At the r²SCAN level, Nb incorporated on the Si sublattice in SrSiO₃ (space group Pm3̄m, #221) (sublattice concentration 1/8) (remark: doubtful) shows a largest on-site spin moment of 0.558 Bohr magnetons.

At the GGA-PBEsol level, a LaY₂Cu(110) slab (space group P4/mmm, #123) (t_film = 9.9 Å) shows a calculated energy band gap of 0.0 eV.

At the GGA-PBEsol level, a neutral vacancy on the Ti sublattice (6-fold site) in Ti₃Si₂ (space group P4/mbm, #127) (30-atom cell, Ti-rich growth conditions) shows an E_form of 3.8 eV.

At the GGA-PBEsol level, W₃Cr (space group Fm3̄m, #225) shows a N(E) within ~0.2 eV of EF of 0.530 states/eV per atom, a mean carrier speed at the Fermi energy of 4.277 10⁵ m/s, a Hill shear modulus of 144.6 GPa, a VRH-averaged elastic modulus E of 375.0 GPa, an elastic constant C11 of 528.8 GPa and an elastic constant C12 of 197.4 GPa.

At the r²SCAN level, a neutral vacancy on the As sublattice (5-fold site) in NpAs₂ (space group P4/nmm, #129) (24-atom cell, As-rich growth conditions) (remark: doubtful: it includes the strain energy of another functional's geometry) shows an E_form of 1.6 eV.

According to PBEsol+DMFT, P incorporated on the N sublattice (next to 6 Ta) in Ta₂NbCN₂ (space group P3m1, #156) (sublattice concentration 1/8) has a largest persistent d-electron local moment in the paramagnet of 0.115 Bohr magnetons and a largest equal-time local magnetic moment of any d shell of 1.624 Bohr magnetons.

According to r²SCAN, Sn incorporated on the In sublattice (site 2 of 2) in Ti₄AuIn₃ (space group P4/mmm, #123) (sublattice concentration 1/12) has an energy of substitution of 0.0 eV.

At the r²SCAN level, W incorporated on the Cr sublattice (site 2 of 2) in ScAgCr₂O₈ (space group I4̄m2, #119) (sublattice concentration 1/6) shows a calculated maximum bandgap in the neighbourhood of the Fermi energy of 0.591 eV and a calculated E_gap (HOMO-LUMO) of 0.591 eV.

According to r²SCAN, the (110) surface of HfMoO4 (space group I41/amd) (7.0 Å film) (remark: doubtful: two programs disagree under PBEsol) has a surface energy γ of 1.5 J m-2.

According to LDA, MgScGaSe4 (space group P222) has an electron effective mass m* of 0.32 m_0.

At the PET-OMAD-S (machine-learned potential) level, SrCa₂MgAu₄ (space group R3̄m, #166) shows a B0 of 46 GPa.

At the PET-OMat-S (machine-learned potential) level, Zr incorporated on the Hf sublattice in NaLaHf₂O₆ (space group Imm2, #44) (sublattice concentration 1/8) shows an energy of substitution of 0.5 eV.

At the PET-MAD-S 1.6 (machine-learned potential) level, the (11-20) surface of Ta2Nb2CN (space group P3m1) (7.8 Å film) shows a surface energy γ of 3.2 J m-2.

At the GGA-PBEsol level, Cu₃AgHg₂Si₂S₈ (space group P1, #1) (remark: doubtful) shows a hole effective mass (harmonic mean over directions) of 0.417 m_0.

According to r²SCAN, a CaZrO₃(101̄1) slab (space group R3̄, #148) (t_film = 9.2 Å) has a surface energy γ of 1.4 J m-2.

According to r²SCAN+SOC, HfTi7N4 (space group Imm2) has a N(E) within ~0.4 eV of EF of 0.461 states/eV per atom.

At the LDA level, a neutral Pt vacancy in PtAg5 (space group P4/mmm) (24-atom cell, Pt-rich) (remark: doubtful: it includes the strain energy of another functional's geometry) shows an E_form of 1.4 eV.

At the r²SCAN level, a Ti₂Sn(001) slab (space group Pnma, #62) (t_film = 4.3 Å) shows a N(E) within ~0.2 eV of EF of 1.095 states/eV per atom.

According to r²SCAN, Tl₂VClF₅ (space group I4mm, #107) has an atomic volume of 19 Å3/atom.

According to HSEsol, a ZrTa₂Nb₃(110) slab (space group P4/mmm, #123) (t_film = 9.3 Å) has a calculated energy band gap of 0.0 eV.

At the EAM (force field) level, a CoNiCu(100) slab (space group P4/nmm, #129) (t_film = 3.7 Å) shows a surface energy γ of 2.0 J m-2.

At the r²SCAN level, a neutral vacancy on the Bi sublattice (site 1 of 4) in Bi₄Sb₂Se₃Te₆ (space group P3m1, #156) (vs. pure elements, 45 atoms/cell) (remark: doubtful: it includes the strain energy of another functional's geometry) shows an E_form of 2.8 eV.

At the GGA-PBEsol level, PtRh3Al4 (space group Im-3m) (remark: doubtful: the cell and its end members may not have kept one structure) shows an E_mix (ref. RhAl and PtAl, both Pm3̄m) of 17.36 meV atom⁻¹.

According to PET-OMat-S (machine-learned potential), Pb incorporated on the Pd sublattice in PdNiGe (space group P4/nmm, #129) (sublattice concentration 1/8) has an energy of substitution of 2.9 eV.